Simulation summary

transition-state theory on rev-vdW-DF2//r2SCAN+rVV10 (no better than guessing on published processes) predicts that the initial uptake of bis(ethylcyclopentadienyl)ruthenium after the inhibitor (dimethylamino)trimethylsilane (100 Pa; a full layer wherever it stays) on Si(100)-(2×1), with one OH and one H on each dimer, and every OH on the same side of the row versus methylated amorphous SiO2 (a model of SiOCH), with 2.8 Si-CH3 and 1.4 OH per nm² (precursor at 10 Pa) (remark: this method missed its lab check on sticking probabilities; first steps on ideal surfaces, not a film's selectivity; one patch of a glass that a learned potential made; the slab may have a lower form; this approach missed its lab check on selectivity; uptake on hydroxylated Si may be too low) has a log10 of the uptake rate on hydroxylated Si over that on SiOCH (150 °C) of -52.1, a log10 of the uptake rate on hydroxylated Si over that on SiOCH (250 °C) of -43.6 and a log10 of the uptake rate on hydroxylated Si over that on SiOCH (350 °C) of -37.5.